{"formula": "wurtzite AlN", "sg": "P63mc", "case": "O on N's site next to O on N's site, charge -2, C1 symmetry", "xc": "RPBE at r2SCAN's lattice", "defect bond length d_O-Al (shortest) [Å]": 1.739, "mean O–Al distance over 2 neighbors of the defect O with the longer nearest-Al distance [Å]": 1.773}